Task: estimate the hybrid DFT (HSE06) result for O interstitial near the amorphous HfO2/amorphous Al2O3 interface (3.1 Å into the amorphous HfO2 from interface 1, bonded to 2 Hf + 1 O at charge +2, bonded to 3 Hf at charge -2) (remark: one site in one model; the glass itself may hold the carrier; includes a wider rearrangement of the stack; the defect moves or rebonds away from this site; not converged with the cell's size; this method missed its lab check).
Answer: transition level above valence band of amorphous HfO2 (+2/0) 0.75 eV, transition level below conduction band of amorphous HfO2 (+2/0) 4.80 eV, transition level above valence band of amorphous Al2O3 (+2/0) 0.91 eV and transition level below conduction band of amorphous Al2O3 (+2/0) 4.52 eV